- orthorhombic ordered Ga0.5Al0.5N (100) [Pmn21, no. 31], slab thickness = 6.3 Å: DFT-PBEsol average nearest-neighbor distance 1.840 angstrom, film thickness measured between the outermost atomic centers 4.805 angstrom, shortest interatomic distance d_min 1.790 angstrom
- orthorhombic titanium monosilicide (TiSi) [Cmmm, no. 65], (100) surface, slab thickness = 9.1 Å: DFT-PBE average nearest-neighbor distance 2.634 angstrom, film thickness measured between the outermost atomic centers 7.377 angstrom, shortest interatomic distance d_min 2.608 angstrom
- orthorhombic titanium dioxide (TiO2) [Pnma, no. 62], (010) surface, slab thickness = 5.7 Å: DFT-PBE average nearest-neighbor distance 1.819 angstrom, film thickness measured between the outermost atomic centers 5.016 angstrom, shortest interatomic distance d_min 1.813 angstrom
- CsCl-type SiCo [Pm-3m], (110) surface, 17.7 Å film: DFT-PBE average nearest-neighbor distance 2.368 angstrom, film thickness measured between the outermost atomic centers 15.95 angstrom, shortest interatomic distance d_min 2.288 angstrom
- trigonal BaNa2S2 (11-20) [P-3m1, no. 164], slab thickness = 13.6 Å: DFT-r2SCAN average nearest-neighbor distance 2.831 angstrom, film thickness measured between the outermost atomic centers 11.28 angstrom, shortest interatomic distance d_min 2.705 angstrom
- niobium nitride (NbN), (10-10) surface slab, ca. 8 Å thick, outermost niobium exchanged for tantalum: DFT-PBE average nearest-neighbor distance 2.148 angstrom, separation of the outermost nuclei along the surface normal 6.443 angstrom, substituent–host nearest-neighbor distance in the film 2.113 angstrom
- Rh2O3(II)-type indium oxide (100), slab thickness = 8.0 Å: DFT-PBEsol average nearest-neighbor distance 2.086 angstrom, film thickness measured between the outermost atomic centers 6.259 angstrom, shortest interatomic distance d_min 2.053 angstrom
- rutile MoO2 [P42/mnm], (001) surface, 8.0 Å film: DFT-PBE average nearest-neighbor distance 1.918 angstrom, film thickness measured between the outermost atomic centers 6.004 angstrom, shortest interatomic distance d_min 1.890 angstrom
- monoclinic PtPdTe4 (010) [C2/m, no. 12], slab thickness = 6.1 Å: DFT-PBEsol average nearest-neighbor distance 2.617 angstrom, film thickness measured between the outermost atomic centers 3.886 angstrom, shortest interatomic distance d_min 2.584 angstrom
- fluorite-type CoSi2 [Fm-3m], (111) surface, 15.3 Å film: DFT-PBEsol average nearest-neighbor distance 2.295 angstrom, film thickness measured between the outermost atomic centers 13.66 angstrom, shortest interatomic distance d_min 2.276 angstrom
- Hf2ZrSe6 [C2/m], sheet, 2 layers: PBE+D3(BJ) average nearest-neighbor distance 2.670 angstrom, separation of the outermost nuclei along the surface normal 9.277 angstrom, mean layer spacing 6.089 angstrom
- gold (Au), (001) surface, slab thickness = 10.2 Å: DFT-PBEsol average nearest-neighbor distance 2.863 angstrom, film thickness measured between the outermost atomic centers 8.084 angstrom, shortest interatomic distance d_min 2.858 angstrom